{"compound": "B1 magnesium sulfide (001) surface", "system": "film 12.9 angstroms in thickness", "method": "HSE06@PBE", "theoretical electronic band gap [eV]": 3.83}
{"compound": "Hf5NbC6", "space_group": "C2/m", "method": "optB88-vdW", "theoretical electronic band gap [eV]": 0.00}
{"compound": "YAlN2 (11-20) surface", "space_group": "P3m1, #156", "system": "film 6.9 angstroms in thickness", "method": "PBE0@PBE", "theoretical electronic band gap [eV]": 3.58}
{"compound": "MgZn2S2Se", "space_group": "P3m1, #156", "method": "PW91", "theoretical electronic band gap [eV]": 1.82}